Computed values

Formula; Symmetry; Method; net magnetic moment μ [μ_B/atom]
monoclinic NaBiNb4O4F16; C2; r2SCANh; 0.00
tetragonal LiMg2AuAs2; I-42d; HSE06 hybrid DFT; 0.00
kesterite CZSiS; -; HSE06 hybrid DFT; 0.00
tetragonal CaNi4Sn2; I4/mcm; r2SCAN meta-GGA; 0.00
tetragonal Y2O(TeO3)2; P42/ncm; r2SCAN meta-GGA; 0.00
orthorhombic PtSi2O5; Pnma; HSE06 hybrid DFT; 0.00
Sn5Te4I; I4/m; r2SCAN+rVV10; 0.00
trigonal YZr2N3; P-3m1; r2SCAN meta-GGA; 0.00
trigonal Li8Ti3TaN8; P-3m1; r2SCAN meta-GGA; 0.00
hexagonal Rh2B; P63/mmc; r2SCAN meta-GGA; 0.00
Cs2Cl; P4/nmm; vdW-DF3-opt2; 0.00
monoclinic Cs8KYZr3Sb8; C2; r2SCAN meta-GGA; 0.00
rhombohedral Ba4AgHgSnSb; R3m; r2SCAN+rVV10; 0.00
TlGe2Te3; P-31m; r2SCAN+rVV10; 0.00
cubic Pd6TeO8; Fm-3m; r2SCAN+rVV10; 0.00
orthorhombic K2PdTe; Cmcm; HSE06 hybrid DFT; 0.00